Computed values

r²SCAN gives O bound to the N vacancy in orthorhombic molybdenum mononitride (MoN) (No. 62) (oxygen with 6 Mo and 3 N in its coordination shell) (remark: not checked against measurements; the lowest interstitial has a host atom off its site, which may take a high barrier to reach; in the undisturbed crystal it would dissolve less, bind to vacancies much more strongly and perhaps move faster) a binding energy of interstitial O to the vacancy (positive if they attract, without zero-point energy) of 4.42 eV and a binding energy of interstitial O to the vacancy (positive if they attract, with zero-point energy) of 4.41 eV. RPBE on rescaled r2SCAN geometries gives O bound to the C vacancy in cubic titanium monocarbide (TiC) (No. 225) (O coordinated by 6 Ti) (remark: not checked against measurements) a binding energy of interstitial O to the vacancy (positive if they attract, without zero-point energy) of 3.56 eV and a binding energy of interstitial O to the vacancy (positive if they attract, with zero-point energy from r2SCAN) of 3.56 eV.